DFT results

cubic barium silicide, cadmium replacing silicon, Cd doping level: 3.12% by HSE06 → calculated widest gap near the Fermi level 0.391 eV, calculated gap between filled and empty levels 0.391 eV [expt.: undoped BaSi2 (orthorhombic BaSi2 type, Pnma): band gap 1.3 eV (300 K, indirect)]
MoRh4Pt4 in I4/mmm, (110) facet, 11.5 Å thin film by PBEsol → surface energy 2.48 J/m²
Ga2Al2PAs3 in Cm, selenium replacing arsenic (site 4 of 4), substitution level 1/12 by r²SCAN → lattice constant a 11.19 Å, lattice constant b 7.993 Å, lattice constant c 9.730 Å, mean distance from the doped site to its 4 nearest neighbours 2.552 Å, change in volume per atom 0.203 %
Sc2BiTe in R-3m by r²SCAN → lattice constant a 4.213 Å, lattice constant c 20.63 Å, density 6.700 g/cm³, mean distance to the nearest neighbour 2.973 Å, shortest distance between two atoms 2.967 Å